{"compound": "wurtzite AlN", "space_group": "P63mc", "system": "V_N-Hf_Al associate, net spin 1 μB at charge -1 and 0 μB at charge -2", "method": "DFT (r2SCAN)", "remark": "such barriers missed their lab check, and real ones can be far lower", "classical electron-capture energy barrier from the crossing of the configuration-coordinate curves, initial charge -1 [eV]": 0.00, "Marcus barrier for electron capture in charge state -1 [eV]": 0.00}
{"compound": "GaInO4Zn", "space_group": "P2/m", "system": "V_Ga-W_In associate, with its cations ordered, on the In site with 6 O neighbours at a mean 2.19 Å, net spin 1 μB at charge +1 and 0 μB at charge 0, in a metastable form at charge +1", "method": "DD-r2SCAN", "remark": "the same atoms are lower as another defect; such barriers missed their lab check, and real ones can be far lower", "classical electron-capture energy barrier from the crossing of the configuration-coordinate curves, initial charge +1 [eV]": 0.26, "Marcus barrier for electron capture in charge state +1 [eV]": 0.39, "ΔEb for h⁺ capture (Marcus), initial charge state 0 [eV]": 0.03}